DFT results

When P replacing In near the interface of Al$_{2}$O$_{3}$ on In-terminated InP(001) (IF 1, upper cation-terminated (001) InP face against Al$_{2}$O$_{3}$, depth 0.9 Å in InP, NN: 2 O, 2 P) is calculated with HSE06 (remark: one site in one model; includes a wider rearrangement of the stack; this method missed its lab check), the ε(+2/0) − E$_{VBM}$, InP is 1.07 eV, the energy from the +2/0 defect transition level up to the InP CBM is 0.25 eV, the +2/0 trap level above the valence band edge of amorphous Al$_{2}$O$_{3}$ is 2.79 eV and the E$_{c}$ − E(+2/0), amorphous Al$_{2}$O$_{3}$ is 2.64 eV.